| formula | case | theory | remark | ¹⁷O quadrupole coupling constant (C_Q) [MHz] | electric-field-gradient (EFG) asymmetry η |
|---|---|---|---|---|---|
| amorphous InGaZnO₄ with a low mass density of 4.75 g cm⁻³ | O atom (neighbours Ga at 1.82 Å (which has 4 O), Zn at 1.92 Å (4 O), In at 2.14 Å (6 O); 3.97 Å from the defect) at interstitial H (charge -1; as H on metal; nearest metals Zn at 1.7 Å, In at 1.8 Å, Zn at 2.9 Å, In at 3.2 Å and Ga at 3.3 Å) | HSE06 on r²SCAN geometries | such values missed their lab check; a learned potential made the glass; usually not the lowest form at this charge | 5.40 | 0.24 |